Relaxed structures from a DFT study of these cases:
- a Si vacancy with added 3 H near the interface of nitrided SiO2 on 4H-SiC(11-20)
- a Si vacancy near the interface of nitrided SiO2 on 4H-SiC(11-20)

They can include metastable forms and reference structures, such as a clean host or a free molecule. Learned potentials proposed many of the starting structures, and made any amorphous part.

A periodic cell (C68H7N12O60Si106, charge -1), relaxed in r2SCAN:
253
Lattice="10.6618 0 0 0 10.0772 0 0.2082 1.0451 27.3764" pbc="T T T"
Si 2.637 0.17 0.599
C 2.724 2.132 0.56
Si 0.949 2.882 0.637
Si 8.017 0.402 0.728
Si 9.952 5.387 0.682
Si 6.199 7.817 0.711
C 6.304 9.691 0.7
Si 6.268 2.854 0.782
N 0.878 4.645 0.849
Si 4.589 5.287 0.778
Si 0.938 7.842 0.771
N 1.006 9.606 0.847
N 7.854 2.153 0.905
N 6.213 4.607 0.893
N 4.624 7.04 0.902
N 10.011 7.138 0.894
C 0.042 2.129 2.129
C 8.935 4.669 2.12
C 7.206 7.173 2.147
C 3.62 9.66 2.125
Si 0.077 0.239 2.171
Si 5.377 0.265 2.201
C 5.348 2.148 2.242
Si 3.583 2.746 2.204
Si 8.912 2.779 2.176
C 3.584 4.643 2.217
Si 1.82 5.274 2.204
Si 7.165 5.285 2.197
C 1.876 7.155 2.217
Si 3.647 7.754 2.209
Si 8.981 7.8 2.18
C 8.963 9.702 2.154
Si 2.72 0.22 3.713
Si 8.07 0.25 3.737
C 2.694 2.119 3.724
C 8.064 2.153 3.747
Si 0.918 2.753 3.724
C 0.936 4.646 3.744
Si 9.822 5.284 3.728
C 9.832 7.186 3.744
Si 6.3 7.8 3.732
C 0.939 9.688 3.737
C 6.287 9.693 3.725
Si 6.271 2.768 3.764
C 6.286 4.662 3.754
Si 4.495 5.276 3.763
C 4.518 7.177 3.762
Si 0.959 7.795 3.755
Si 0.061 0.241 5.285
Si 5.395 0.241 5.275
C 0.05 2.135 5.272
C 5.381 2.136 5.284
Si 3.6 2.752 5.278
Si 8.938 2.763 5.292
C 3.605 4.642 5.286
C 8.94 4.653 5.269
Si 1.827 5.274 5.287
Si 7.165 5.285 5.291
C 1.843 7.172 5.283
C 7.177 7.179 5.268
Si 3.622 7.798 5.292
Si 8.951 7.802 5.286
C 3.615 9.687 5.261
C 8.946 9.691 5.275
C 2.716 2.134 6.816
C 8.048 2.139 6.825
Si 0.94 2.759 6.82
Si 6.27 2.763 6.827
C 0.942 4.647 6.819
C 6.275 4.651 6.82
Si 4.498 5.278 6.829
Si 9.83 5.282 6.82
C 4.507 7.175 6.823
C 9.838 7.177 6.814
Si 0.953 7.798 6.824
Si 6.283 7.801 6.812
C 0.947 9.687 6.823
C 6.278 9.689 6.809
Si 2.723 10.317 6.818
Si 8.055 10.322 6.824
C 1.847 7.174 8.346
C 7.171 7.179 8.334
C 5.381 2.136 8.35
C 10.713 2.135 8.354
Si 3.606 2.76 8.368
Si 8.936 2.76 8.373
C 3.609 4.649 8.358
C 8.939 4.65 8.352
Si 1.833 5.279 8.362
Si 7.164 5.285 8.362
Si 3.62 7.799 8.368
Si 8.949 7.799 8.357
C 3.611 9.689 8.355
C 8.944 9.689 8.357
Si 5.389 10.321 8.355
Si 10.72 10.318 8.375
C 2.712 2.134 9.905
C 8.044 2.138 9.909
Si 0.933 2.755 9.905
Si 6.265 2.768 9.892
C 0.94 4.643 9.889
C 6.275 4.648 9.885
Si 4.502 5.281 9.903
Si 9.826 5.279 9.902
C 4.512 7.179 9.903
C 9.857 7.174 9.869
Si 0.96 7.795 9.887
Si 6.289 7.805 9.882
C 0.948 9.685 9.916
C 6.277 9.693 9.882
Si 2.723 10.317 9.911
Si 8.057 10.32 9.911
C 7.256 7.137 11.312
C 10.709 2.128 11.435
C 5.379 2.17 11.418
C 8.934 4.634 11.437
C 3.61 4.651 11.426
Si 1.83 5.272 11.429
Si 7.161 5.275 11.435
C 1.842 7.179 11.406
Si 3.619 7.802 11.449
Si 8.993 7.798 11.421
C 8.94 9.695 11.446
Si 5.392 10.35 11.415
Si 3.591 2.77 11.453
Si 8.927 2.753 11.468
C 3.611 9.702 11.451
Si 10.718 10.309 11.479
H 6.849 7.477 12.257
C 9.881 7.177 12.948
C 2.666 2.149 13.033
C 8.033 2.158 13.043
Si 0.891 2.727 13.01
Si 6.255 2.813 12.988
C 0.928 4.631 12.967
C 6.266 4.698 13.01
Si 4.466 5.28 12.999
Si 9.835 5.293 12.964
C 4.414 7.136 13.021
Si 0.975 7.787 12.975
C 6.283 9.875 12.966
Si 2.704 10.341 13.006
Si 8.083 10.326 13.034
H 5.46 7.399 13.115
C 0.953 9.678 13.072
H 6.259 8.812 13.193
N 10.586 2.003 14.32
N 5.211 2.207 14.272
N 3.472 4.627 14.315
N 1.967 7.115 14.258
Si 1.87 5.375 14.411
N 7.377 7.115 14.447
N 9.014 9.588 14.356
Si 5.333 10.536 14.394
Si 9.01 2.789 14.542
Si 3.625 2.893 14.471
Si 7.256 5.453 14.489
Si 3.545 7.828 14.495
Si 8.897 7.79 14.471
C 3.651 9.703 14.489
C 9.021 4.668 14.552
Si 10.592 10.326 14.558
H 3.125 10.063 15.384
O 6.329 10.18 15.605
O 0.945 5.106 15.741
O 9.806 7.141 15.729
H 8.432 2.272 15.804
O 6.454 4.814 15.778
Si 10.011 5.521 15.9
O 4.119 7.316 15.928
O 3.126 2.514 16
O 0.458 9.908 16.081
O 4.158 4.668 17.132
Si 5.754 5.008 17.19
Si 6.404 10 17.171
Si 3.333 3.314 17.409
O 9.551 5.076 17.402
Si 4.655 7.561 17.422
O 5.164 9.08 17.636
O 7.797 9.332 17.581
O 5.862 6.529 17.723
Si 0.548 9.958 17.705
O 6.418 1.368 17.85
O 0.416 1.426 18.142
O 1.906 3.581 18.097
O 6.403 3.98 18.258
O 1.97 9.4 18.252
O 4.213 2.487 18.509
O 3.473 7.309 18.505
O 10.098 9.144 18.584
Si 5.82 2.555 18.73
Si 0.948 2.659 19.012
Si 9.882 5.023 18.972
Si 8.54 9.284 19.003
O 0.45 6.034 19.321
Si 2.765 8.494 19.335
O 10.321 3.534 19.439
O 7.902 8.028 19.801
O 8.633 5.49 19.909
O 8.271 10.588 19.948
O 3.939 9.335 20.063
O 1.813 2.161 20.287
O 6.294 2.339 20.251
O 1.804 7.904 20.506
Si 0.675 6.784 20.738
Si 8.447 6.864 20.763
Si 7.208 1.206 20.959
O 9.915 7.397 21.237
Si 4.564 9.785 21.474
O 6.15 10.147 21.464
Si 2.354 1.834 21.752
O 3.749 1.042 21.863
O 1.052 5.711 21.905
O 7.479 6.627 22.031
O 8.064 1.957 22.123
O 1.178 0.972 22.477
O 4.308 8.584 22.531
O 2.646 3.168 22.632
O 9.694 4.113 22.646
O 7.014 4.219 22.938
Si 8.336 3.274 23.032
Si 0.19 5.156 23.161
Si 6.85 5.798 23.285
O 5.313 6.307 23.549
Si 4.946 7.884 23.833
O 10.184 6.366 23.972
O 6.399 8.535 24.053
Si 1.028 10.842 24.072
Si 2.317 3.391 24.198
O 1.207 4.546 24.254
O 10.14 10.716 24.441
O 1.916 9.586 24.524
O 8.594 2.789 24.566
O 7.694 5.986 24.666
O 1.649 2.058 24.826
O 8.891 8.261 25.048
O 7.564 10.526 25.013
O 3.607 3.744 25.088
Si 9.102 6.66 25.114
O 4.015 8.221 25.13
Si 8.9 1.335 25.193
Si 7.435 8.937 25.196
Si 2.858 9.171 25.77
Si 4.046 3.993 26.62
O 9.54 6.124 26.577
O 6.907 8.401 26.619
O 3.399 10.491 26.612
O 9.173 1.319 26.779
O 5.599 3.475 26.827
H 0.415 3.617 26.777
O 4.115 5.622 26.842
O 1.893 8.367 26.792
H 5.973 11.083 27.186

A periodic cell (C68H7N12O60Si106, charge -2, net moment 1 μB), relaxed in r2SCAN:
253
Lattice="10.6618 0 0 0 10.0772 0 0.2082 1.0451 27.3764" pbc="T T T"
Si 2.636 0.164 0.619
C 2.726 2.121 0.575
Si 8.013 0.393 0.745
Si 0.953 2.874 0.663
Si 9.949 5.379 0.698
Si 6.19 7.811 0.727
C 6.301 9.685 0.705
Si 6.267 2.845 0.802
Si 4.586 5.278 0.793
Si 0.933 7.829 0.782
N 1.002 9.592 0.85
N 7.856 2.144 0.919
N 0.874 4.64 0.853
N 6.212 4.598 0.901
N 4.616 7.031 0.904
N 10.003 7.129 0.893
C 0.042 2.119 2.145
C 8.931 4.662 2.127
C 3.619 9.653 2.13
Si 0.077 0.233 2.185
Si 5.373 0.256 2.211
Si 3.58 2.739 2.222
Si 8.917 2.772 2.198
C 3.581 4.634 2.226
Si 1.819 5.264 2.216
Si 7.163 5.279 2.209
C 1.872 7.142 2.218
C 7.203 7.163 2.151
Si 3.642 7.751 2.224
Si 8.977 7.792 2.185
C 8.963 9.69 2.157
C 5.347 2.139 2.258
Si 2.718 0.204 3.72
Si 8.076 0.243 3.747
C 2.695 2.109 3.742
Si 0.916 2.749 3.738
Si 9.824 5.273 3.737
C 9.832 7.176 3.745
Si 6.297 7.794 3.736
C 0.938 9.682 3.744
C 6.288 9.685 3.734
C 8.065 2.144 3.76
Si 6.276 2.761 3.78
C 0.936 4.638 3.754
C 6.287 4.654 3.764
Si 4.494 5.272 3.771
C 4.519 7.168 3.765
Si 0.964 7.793 3.762
Si 0.061 0.234 5.288
Si 5.398 0.237 5.285
C 0.052 2.128 5.289
C 5.384 2.13 5.297
Si 3.605 2.746 5.291
Si 8.942 2.758 5.3
C 3.61 4.636 5.295
C 8.941 4.645 5.279
Si 1.833 5.271 5.288
Si 7.169 5.278 5.298
C 1.844 7.165 5.287
C 7.178 7.172 5.268
Si 3.619 7.796 5.287
Si 8.954 7.797 5.288
C 3.618 9.683 5.268
C 8.949 9.683 5.279
C 2.719 2.13 6.829
C 8.052 2.132 6.838
Si 0.945 2.753 6.829
Si 6.274 2.758 6.834
C 0.95 4.641 6.826
C 6.281 4.646 6.831
Si 4.505 5.272 6.832
Si 9.837 5.278 6.822
C 4.51 7.17 6.822
C 9.843 7.17 6.816
Si 0.956 7.795 6.822
Si 6.287 7.799 6.812
C 0.954 9.683 6.831
C 6.282 9.684 6.816
Si 2.731 10.315 6.825
Si 8.058 10.312 6.826
C 1.853 7.169 8.347
C 7.177 7.172 8.334
C 5.386 2.132 8.361
C 10.717 2.129 8.365
Si 3.612 2.757 8.371
Si 8.941 2.753 8.381
C 3.616 4.645 8.367
C 8.949 4.643 8.36
Si 1.841 5.274 8.363
Si 7.173 5.282 8.364
Si 3.628 7.798 8.366
Si 8.953 7.796 8.35
C 3.618 9.685 8.361
C 8.952 9.684 8.361
Si 0.066 10.313 8.377
Si 5.396 10.314 8.36
C 2.718 2.131 9.913
C 8.049 2.131 9.92
Si 0.941 2.749 9.906
Si 6.269 2.762 9.9
C 0.95 4.637 9.897
C 6.287 4.647 9.899
Si 4.512 5.281 9.904
Si 9.837 5.271 9.9
C 4.519 7.177 9.908
C 9.862 7.167 9.871
Si 0.965 7.794 9.881
Si 6.299 7.805 9.877
C 0.956 9.681 9.922
C 6.287 9.688 9.887
Si 2.733 10.313 9.913
Si 8.061 10.313 9.912
C 7.259 7.139 11.329
C 10.719 2.121 11.444
C 5.379 2.165 11.416
C 8.942 4.629 11.445
C 3.625 4.652 11.437
Si 1.843 5.267 11.425
Si 7.169 5.275 11.443
C 1.84 7.172 11.407
Si 3.615 7.807 11.442
Si 8.995 7.8 11.408
C 8.95 9.686 11.448
Si 8.934 2.74 11.473
Si 3.606 2.765 11.451
C 3.616 9.699 11.454
Si 5.43 10.317 11.454
Si 10.721 10.301 11.475
H 6.817 7.617 12.201
C 6.294 9.811 12.95
C 2.677 2.143 13.038
Si 0.907 2.716 13.006
Si 6.259 2.753 12.989
C 0.94 4.622 12.975
C 6.283 4.677 13.031
Si 4.486 5.283 12.998
Si 9.852 5.279 12.953
C 4.424 7.144 13.018
C 9.888 7.164 12.953
H 5.417 7.586 13
Si 0.991 7.781 12.968
Si 2.716 10.334 12.999
Si 8.027 10.276 13.016
C 8.053 2.139 13.051
C 0.959 9.671 13.079
N 10.603 2.002 14.333
N 5.227 2.172 14.293
N 3.496 4.621 14.321
N 1.974 7.1 14.267
Si 5.37 10.456 14.328
Si 1.893 5.358 14.406
H 6.663 7.676 14.434
N 9.027 9.573 14.368
Si 9.019 2.762 14.53
Si 3.651 2.872 14.467
Si 7.264 5.34 14.506
Si 3.546 7.835 14.482
Si 9.011 7.814 14.475
C 3.65 9.696 14.485
C 9.03 4.665 14.562
N 7.456 7.063 14.569
Si 10.606 10.328 14.552
H 3.143 10.075 15.382
O 6.319 10.115 15.603
O 0.967 5.082 15.746
O 9.841 7.119 15.74
H 8.45 2.273 15.81
O 6.451 4.807 15.818
Si 10.041 5.494 15.907
O 4.17 7.327 15.911
O 3.121 2.518 16.001
O 0.456 9.908 16.09
O 4.142 4.671 17.157
Si 5.734 5.01 17.224
Si 6.389 10.004 17.166
Si 3.32 3.306 17.407
O 9.567 5.064 17.41
Si 4.646 7.574 17.424
O 7.779 9.332 17.593
O 5.849 6.534 17.741
O 5.156 9.088 17.668
Si 0.538 9.96 17.71
O 6.414 1.384 17.824
O 1.898 3.57 18.107
O 0.397 1.423 18.163
O 6.383 3.986 18.294
O 1.958 9.413 18.275
O 4.201 2.477 18.509
O 3.447 7.315 18.487
O 10.086 9.138 18.583
Si 5.806 2.545 18.731
Si 0.945 2.652 19.03
Si 9.887 5.018 18.983
Si 8.53 9.278 19.008
O 0.452 6.031 19.331
Si 2.756 8.494 19.343
O 10.32 3.532 19.459
O 7.896 8.021 19.807
O 8.632 5.489 19.909
O 8.263 10.581 19.954
O 3.938 9.317 20.075
O 1.812 2.157 20.302
O 6.274 2.312 20.25
O 1.801 7.896 20.515
Si 0.672 6.778 20.751
Si 8.443 6.859 20.771
Si 7.199 1.194 20.968
O 9.911 7.395 21.24
Si 4.56 9.77 21.487
O 6.147 10.132 21.475
Si 2.351 1.826 21.771
O 3.747 1.031 21.865
O 1.044 5.704 21.914
O 7.473 6.619 22.034
O 8.056 1.956 22.12
O 1.176 0.962 22.487
O 4.303 8.569 22.539
O 2.65 3.157 22.649
O 9.691 4.104 22.648
O 7.01 4.214 22.935
Si 8.331 3.268 23.039
Si 0.184 5.147 23.176
Si 6.846 5.791 23.294
O 5.307 6.297 23.55
Si 4.939 7.872 23.849
O 10.173 6.358 23.977
O 6.392 8.522 24.058
Si 1.022 10.831 24.086
Si 2.319 3.383 24.221
O 1.206 4.539 24.258
O 10.131 10.712 24.44
O 1.913 9.576 24.527
O 8.586 2.78 24.567
O 7.692 5.975 24.669
O 1.641 2.051 24.833
O 8.88 8.252 25.045
O 7.558 10.517 24.998
O 3.606 3.734 25.106
Si 9.097 6.654 25.13
O 4.001 8.209 25.133
Si 8.891 1.326 25.203
Si 7.426 8.93 25.207
Si 2.848 9.162 25.787
Si 4.047 3.983 26.648
O 9.536 6.114 26.583
O 6.896 8.398 26.624
O 3.389 10.482 26.614
O 9.16 1.31 26.782
O 5.603 3.467 26.837
H 0.424 3.604 26.799
O 4.117 5.615 26.846
O 1.878 8.352 26.791
H 5.969 11.082 27.194

A periodic cell (C68H7N12O60Si106, charge -1), relaxed in r2SCAN:
253
Lattice="10.6618 0 0 0 10.0772 0 0.2082 1.0451 27.3764" pbc="T T T"
Si 2.636 0.173 0.603
C 2.724 2.134 0.562
Si 0.948 2.885 0.64
Si 8.016 0.405 0.731
Si 9.951 5.39 0.685
Si 6.198 7.82 0.714
C 6.303 9.693 0.702
Si 6.267 2.857 0.785
Si 4.588 5.29 0.78
Si 0.936 7.845 0.776
N 1.005 9.608 0.849
N 7.854 2.156 0.907
N 0.877 4.648 0.851
N 6.213 4.61 0.895
N 4.623 7.043 0.904
N 10.01 7.141 0.897
C 0.041 2.132 2.132
C 8.934 4.672 2.123
C 3.619 9.663 2.128
Si 0.076 0.243 2.175
Si 5.376 0.268 2.203
C 5.348 2.151 2.244
Si 3.583 2.749 2.207
Si 8.911 2.781 2.179
C 3.583 4.646 2.219
Si 1.819 5.277 2.207
Si 7.164 5.288 2.2
C 1.875 7.158 2.22
C 7.205 7.176 2.15
Si 3.646 7.757 2.212
Si 8.98 7.803 2.184
C 8.963 9.705 2.157
Si 2.719 0.224 3.716
Si 8.069 0.253 3.74
C 2.694 2.123 3.726
C 8.064 2.156 3.75
Si 0.918 2.757 3.727
C 0.935 4.65 3.747
Si 9.822 5.288 3.731
C 9.831 7.189 3.748
Si 6.299 7.804 3.736
C 0.938 9.692 3.74
C 6.286 9.696 3.728
Si 6.271 2.772 3.767
C 6.286 4.666 3.757
Si 4.495 5.279 3.766
C 4.517 7.181 3.764
Si 0.958 7.799 3.76
Si 0.061 0.245 5.289
Si 5.394 0.245 5.278
C 0.05 2.139 5.275
C 5.381 2.14 5.287
Si 3.6 2.756 5.281
Si 8.938 2.767 5.295
C 3.605 4.646 5.288
C 8.94 4.657 5.273
Si 1.827 5.279 5.291
Si 7.164 5.289 5.294
C 1.841 7.176 5.287
C 7.176 7.183 5.271
Si 3.62 7.802 5.296
Si 8.95 7.805 5.291
C 3.614 9.691 5.264
C 8.945 9.694 5.278
C 2.717 2.139 6.819
C 8.048 2.143 6.828
Si 0.941 2.763 6.824
Si 6.27 2.767 6.83
C 0.943 4.651 6.823
C 6.276 4.656 6.824
Si 4.497 5.284 6.832
Si 9.832 5.286 6.824
C 4.504 7.18 6.825
C 9.837 7.181 6.82
Si 0.952 7.802 6.83
Si 6.28 7.804 6.815
C 0.947 9.692 6.826
C 6.277 9.693 6.811
Si 2.723 10.322 6.822
Si 8.054 10.325 6.827
C 7.17 7.184 8.335
C 5.381 2.14 8.352
C 10.714 2.14 8.358
Si 3.606 2.766 8.371
Si 8.938 2.764 8.376
C 3.611 4.654 8.359
C 8.941 4.653 8.357
Si 1.835 5.285 8.367
Si 7.165 5.29 8.365
C 1.842 7.179 8.352
Si 3.618 7.803 8.377
Si 8.946 7.802 8.363
C 3.61 9.694 8.358
C 8.944 9.693 8.361
Si 5.388 10.323 8.357
Si 10.72 10.323 8.379
C 2.714 2.141 9.908
C 8.045 2.14 9.912
Si 0.938 2.762 9.907
Si 6.267 2.776 9.892
C 0.945 4.65 9.895
C 6.279 4.651 9.889
Si 4.504 5.292 9.906
Si 9.832 5.282 9.905
C 4.511 7.185 9.902
C 9.844 7.178 9.883
Si 0.957 7.8 9.899
Si 6.284 7.802 9.885
C 0.946 9.691 9.919
C 6.277 9.696 9.885
Si 2.724 10.32 9.918
Si 8.054 10.322 9.912
C 7.241 7.139 11.335
C 10.712 2.132 11.44
C 5.379 2.183 11.416
C 8.94 4.634 11.443
C 3.625 4.667 11.43
Si 1.846 5.29 11.431
Si 7.166 5.276 11.436
C 1.839 7.19 11.408
Si 8.975 7.802 11.433
Si 5.383 10.367 11.408
Si 8.93 2.749 11.469
Si 3.595 2.792 11.453
Si 3.659 7.791 11.498
C 3.611 9.71 11.452
C 8.941 9.695 11.45
Si 10.721 10.313 11.481
H 6.658 7.437 12.207
C 8.03 2.14 13.046
C 2.673 2.163 13.033
Si 0.903 2.737 13.008
Si 6.253 2.803 12.984
C 0.94 4.64 12.975
C 6.283 4.687 13.02
Si 9.852 5.288 12.958
Si 4.489 5.37 12.996
C 4.468 7.169 13
C 9.883 7.174 12.963
Si 1 7.788 12.984
H 6.048 8.791 13.04
C 6.269 9.862 12.956
Si 8.068 10.304 13.024
Si 2.712 10.35 13.002
C 0.954 9.684 13.075
N 10.591 2.007 14.323
N 5.222 2.208 14.28
N 3.497 4.65 14.314
N 1.963 7.136 14.296
Si 1.897 5.395 14.414
H 6.579 7.571 14.404
Si 3.601 7.821 14.426
N 9.018 9.58 14.365
Si 5.321 10.532 14.385
Si 9.012 2.768 14.536
Si 3.637 2.917 14.463
Si 7.261 5.336 14.502
Si 8.992 7.812 14.483
C 3.648 9.709 14.481
C 9.028 4.663 14.557
N 7.44 7.06 14.555
Si 10.609 10.335 14.556
H 3.115 10.048 15.379
O 6.324 10.128 15.589
O 0.96 5.091 15.743
O 9.811 7.118 15.748
H 8.436 2.268 15.806
O 6.447 4.799 15.809
Si 10.036 5.494 15.913
O 4.18 7.339 15.891
O 3.127 2.531 15.991
O 0.449 9.911 16.085
O 4.142 4.681 17.152
Si 5.734 5.018 17.218
Si 6.394 10.011 17.164
Si 3.321 3.316 17.406
O 9.557 5.054 17.407
Si 4.647 7.581 17.403
O 5.159 9.097 17.65
O 7.786 9.342 17.58
O 5.854 6.545 17.723
Si 0.539 9.963 17.709
O 6.414 1.399 17.802
O 0.391 1.429 18.148
O 1.894 3.574 18.098
O 6.383 3.995 18.288
O 1.962 9.423 18.266
O 4.203 2.482 18.501
O 3.451 7.322 18.468
O 10.089 9.137 18.576
Si 5.808 2.553 18.723
Si 0.942 2.654 19.02
Si 9.881 5.015 18.982
Si 8.533 9.28 19.001
O 0.445 6.032 19.319
Si 2.76 8.496 19.33
O 10.319 3.531 19.459
O 7.896 8.021 19.794
O 8.627 5.487 19.909
O 8.264 10.582 19.946
O 3.943 9.316 20.067
O 6.277 2.31 20.24
O 1.812 2.15 20.287
O 1.802 7.899 20.499
Si 0.671 6.783 20.737
Si 8.442 6.862 20.763
Si 7.201 1.195 20.96
O 9.91 7.398 21.232
Si 4.562 9.772 21.477
O 6.15 10.133 21.471
Si 2.354 1.826 21.754
O 3.748 1.032 21.858
O 1.046 5.71 21.902
O 7.475 6.627 22.031
O 8.055 1.958 22.116
O 1.178 0.967 22.48
O 4.303 8.576 22.538
O 2.65 3.16 22.632
O 9.69 4.111 22.642
O 7.01 4.218 22.935
Si 8.332 3.273 23.029
Si 0.187 5.153 23.16
Si 6.849 5.796 23.287
O 5.311 6.303 23.553
Si 4.943 7.879 23.841
O 10.182 6.363 23.972
O 6.396 8.531 24.056
Si 1.028 10.839 24.076
Si 2.318 3.389 24.198
O 1.206 4.541 24.248
O 10.139 10.715 24.443
O 1.917 9.584 24.527
O 8.591 2.786 24.561
O 7.694 5.982 24.667
O 1.65 2.057 24.826
O 8.889 8.259 25.045
O 7.563 10.524 25.009
O 3.605 3.746 25.09
Si 9.101 6.659 25.115
O 4.013 8.219 25.136
Si 8.898 1.334 25.194
Si 7.434 8.935 25.198
Si 2.857 9.171 25.776
Si 4.045 3.996 26.623
O 9.541 6.126 26.579
O 6.908 8.403 26.622
O 3.398 10.492 26.614
O 9.169 1.321 26.779
O 5.599 3.478 26.829
H 0.415 3.621 26.779
O 4.115 5.625 26.843
O 1.89 8.368 26.796
H 5.972 11.086 27.188
